Compound, Symmetry, Method, Remark, Result, observed
rhombohedral Cr2O3(0001) on a cubic BAs(110) substrate, -, r2SCAN+rVV10, -, work of interfacial separation 0.732 J/m²; smallest cross-interface atomic separation 2.30 Å; interface dipole barrier -1.22 eV, -
"GaSb/In0.8125Ga0.1875As0.0625Sb0.9375 heterojunction, pseudomorphic on In0.3125Ga0.6875Sb(001)", -, HSE06 + spin-orbit coupling, -, conduction band lineup (second layer measured from the first layer) -0.165 eV; valence band lineup (first layer measured from the second layer) -0.0268 eV; calculated band gap of the first layer 0.296 eV; calculated band gap of the second layer 0.105 eV, -
"cubic Pd(110) on an orthorhombic GeSe(001) substrate, coincidence cell 3", -, r2SCAN+rVV10 with HSE06 band edges, this method failed a lab check: a barrier's change between two metals on one substrate, Schottky barrier Φ_n 0.781 eV; Schottky barrier Φ_p 0.551 eV, -
cubic Na(110) on a monoclinic Ta2O5(111) substrate, -, r2SCAN+rVV10, this method failed a lab check: work of separation, work of interfacial separation 1.12 J/m², -
trigonal PtS2(0001) on an orthorhombic CaSO4(100) substrate, -, r2SCAN+rVV10, -, work of interfacial separation 0.317 J/m²; smallest cross-interface atomic separation 3.07 Å; interface dipole barrier 0.0150 eV, -
monoclinic TaAs2(100) on an orthorhombic YF3(101) substrate, -, r2SCAN+rVV10 with HSE06 band edges, this method failed a lab check: a barrier's change between two metals on one substrate, Schottky barrier Φ_n 4.06 eV; Schottky barrier Φ_p 6.25 eV, -
rhombohedral MgTiO3(01-12) grown on orthorhombic CaMnO3(010), -, r2SCAN+rVV10 with HSE06 band edges, -, valence band lineup (film measured from the substrate) -0.781 eV; conduction band lineup (film measured from the substrate) 2.58 eV, -
P4mm BaTiO3(100) on C2/m Y2Si2O7(110), -, r2SCAN+rVV10, -, work of interfacial separation 1.36 J/m²; smallest cross-interface atomic separation 2.02 Å, -
tetragonal VNi3(112) on a cubic NiSi2(111) substrate, -, r2SCAN+rVV10, -, work of interfacial separation 3.82 J/m²; smallest cross-interface atomic separation 2.13 Å; Φ(film) − Φ(substrate) 0.445 eV, -
cubic MgS(100) on a hexagonal GaN(10-10) substrate, -, r2SCAN+rVV10, -, work of interfacial separation 0.887 J/m²; smallest cross-interface atomic separation 2.14 Å; interface dipole barrier -0.498 eV, -
"trigonal Ni2In3(01-11) on a hexagonal MgB2(10-10) substrate, coincidence cell 3", -, r2SCAN+rVV10, -, work of interfacial separation 2.20 J/m²; smallest cross-interface atomic separation 2.01 Å; Φ(film) − Φ(substrate) -0.452 eV, -
Nb2GaC MAX phase, P63/mmc, r²SCAN, -, mass per unit volume 7.68 g/cm^3; formation energy ΔE_cp relative to the most competing phases -16 meV/atom; E_coh 6.42 eV per atom; density of states at the Fermi energy 0.43 per eV per atom, density 7.73 g/cm³
hexagonal beryllium selenide (BeSe), "P63/mmc, no. 194", r²SCAN, -, formation energy from the elements -0.37 eV per atom, -
P63/mmc AlTi4N3(0001) on R-3 CaSnF6(01-12), -, r2SCAN+rVV10, this method failed a lab check: work of separation, work of interfacial separation 3.43 J/m², -
tetragonal CaBiO2I, "I4mm, no. 107", r2SCAN+rVV10, -, calculated minimum direct energy gap 2.85 eV, -
La on AlSb(001), -, r2SCAN with HSE06 band edges, this method failed a lab check: a barrier's change between two contacts on one III–V crystal; this method failed a lab check: a barrier's change between two nitrides or other such compounds on Si or Ge, Schottky barrier Φ_n 0.433 eV; Schottky barrier Φ_p 1.14 eV, -
cubic TaC(100) on a rhombohedral NaHoS2(10-11) substrate, -, r2SCAN+rVV10, -, smallest cross-interface atomic separation 2.56 Å; interface dipole barrier 0.374 eV, -
F-43m HoNiSb(110) on Fd-3m Si(110), -, r2SCAN+rVV10 with HSE06 band edges, 4f levels left out, valence band lineup (film measured from the substrate) 0.302 eV; conduction band lineup (film measured from the substrate) -0.400 eV, -
"cubic ScAs(100) on a tetragonal Zn3P2(100) substrate, coincidence cell 2", -, r2SCAN+rVV10 with HSE06 band edges, this method failed a lab check: a barrier's change between two metals on one substrate, Schottky barrier Φ_n 0.976 eV; Schottky barrier Φ_p 0.195 eV, -
cubic LuS(100) on a tetragonal Ga2AsP(100) [zincblende (110)] substrate, -, r2SCAN+rVV10 with HSE06 band edges, this method failed a lab check: a barrier's change between two metals on one substrate, Schottky barrier Φ_n 1.30 eV; Schottky barrier Φ_p 0.462 eV, -
SrMgAg2, Pnma, r²SCAN, the crystal is unstable, exothermicity of the reaction with Mg(s) 0.18 eV per Mg atom, -
rhombohedral RbLuS2(0001) grown on cubic CeO2(111), -, r2SCAN+rVV10 with HSE06 band edges, -, valence band lineup (film measured from the substrate) 2.39 eV; conduction band lineup (film measured from the substrate) 2.15 eV, -
MoSi2N4/SnS bilayer, -, r2SCAN+rVV10, -, interlayer binding energy 17.7 meV/Å²; interlayer distance 3.44 Å; interfacial dipole step ΔV -0.211 eV, -
tetragonal BaTiO3(100) on a tetragonal BaWO4(001) substrate, -, r2SCAN+rVV10, -, work of interfacial separation 1.10 J/m²; smallest cross-interface atomic separation 2.18 Å, -
tetragonal Ti5Te4(110) on a hexagonal Ru(10-10) substrate, -, r2SCAN+rVV10, -, work of interfacial separation 2.62 J/m²; smallest cross-interface atomic separation 2.33 Å; Φ(film) − Φ(substrate) -1.04 eV, -
hexagonal Y5Ge3(0001) on a hexagonal TaB2(10-11) substrate, -, r2SCAN+rVV10, -, work of interfacial separation 2.42 J/m²; smallest cross-interface atomic separation 2.34 Å; Φ(film) − Φ(substrate) -0.682 eV, -
Ga3AlP4, I-42m, r2SCAN+rVV10, -, net magnetic moment μ 0.00 Bohr magnetons per atom, -
tetragonal CoF2(100) grown on tetragonal SnO2(100), -, r2SCAN+rVV10 with HSE06 band edges, -, valence band lineup (film measured from the substrate) 1.05 eV; conduction band lineup (film measured from the substrate) 3.17 eV, -
cubic Ir(110) on a cubic CdTe(110) substrate, -, r2SCAN+rVV10 with HSE06 band edges, this method failed a lab check: a barrier's change between two metals on one substrate, Schottky barrier Φ_n 0.0598 eV; Schottky barrier Φ_p 1.23 eV, -
"cubic Rb2Se(111) on a cubic MgAl2O4(111) substrate, coincidence cell 2", -, r2SCAN+rVV10, -, work of interfacial separation 1.54 J/m²; smallest cross-interface atomic separation 2.43 Å; interface dipole barrier -1.59 eV, -
hexagonal ZrNi3(10-10) on a cubic GeTe(100) substrate, -, r2SCAN+rVV10, this method failed a lab check: work of separation, work of interfacial separation 2.42 J/m², -
GaSe/PdS2 bilayer, -, r2SCAN+rVV10, -, interlayer binding energy 13.7 meV/Å²; interlayer distance 3.36 Å; interfacial dipole step ΔV -0.0380 eV, -